V2Mo5 (C2/m); MACE-MPA-0 (machine-learned potential); arithmetic mean of the Voigt and Reuss shear moduli 99.69 GPa; E_Hill 268.6 GPa; polycrystalline Poisson's ratio ν (Hill average) 0.347; aggregate compressional wave velocity V_P 6.831 km s⁻¹; aggregate shear-wave velocity V_S 3.305 km s⁻¹; elastic-constant Debye temperature T_D 447.2 K
CH6BF4N3 (R3m), at 2 gigapascals; r2SCAN+D3(BJ); orientationally averaged effective hole mass (harmonic average) 3.093 m0
Lu2Bi4O9 (C2/m); r2SCAN; enthalpy of formation -2.10 eV per atom
C20H20S2 (P-1), at 2 gigapascals; HSE06+D3; lattice parameter a 4.360 Å; lattice parameter b 7.527 Å; unit cell dimension c 11.00 Å; density 1.517 g/cm3; mean nearest-neighbour distance 1.174 Å; shortest bond length from C to its first coordination sphere 1.080 Å